Computed values

HSE06 predicts that the Al2B2P3As (11-20) surface (space group P3m1) (thickness t = 7.0 Å) has a calculated minimum direct band gap of 1.860 eV.
HISS predicts that the alpha-Ga2O3 (11-20) surface (space group R-3c) (thickness t = 5.0 Å) has a calculated minimum direct band gap of 4.228 eV. Experimentally, bulk Ga2O3 (α (corundum), R-3c) has a smallest direct gap of 5.3 eV.
HSE06 gives the Li2HgSiSe4 (100) surface (space group I-42m) (thickness t = 14.3 Å) a calculated minimum direct band gap of 1.691 eV.
TM gives the (010) facet of ScWN3 (scandium tungsten nitride) (space group P21/m) (thickness t = 5.2 Å) a calculated minimum direct band gap of 1.265 eV.